DFT results

Compound & Symmetry & Case & Method & Remark & Result \\
\hline
PrCo2B2 & I4/mmm & (001) surface & r²SCAN & on (001), C next to Pr, H to B and Pr & energy of CH4's fragments side by side in r2SCAN -0.52 eV \\
ThIrGe$_2$ (thorium iridium germanide) & Immm, No. 71 & (001)-oriented surface & r²SCAN & on (001), nearest to Ge and Th & energy of CH4's fragments side by side in r2SCAN 0.29 eV \\
intermetallic La$_3$Rh$_2$Cu$_2$Zn$_4$ & Immm, No. 71 & (011)-oriented surface & r²SCAN & on (011), nearest to La and Rh & energy of CH4's fragments side by side in r2SCAN -0.09 eV \\
EuAgP (europium silver phosphide) & P6$_3$/mmc, No. 194 & (0001)-oriented surface & r²SCAN & - & energy of CH4's fragments side by side in r2SCAN 0.58 eV; adsorption energy of whole CH4 in r2SCAN -0.17 eV \\
CrB-type PtTh & - & (010)-oriented surface & r²SCAN & on (010), nearest to Pt and Th & energy of CH4's fragments side by side in r2SCAN -0.13 eV \\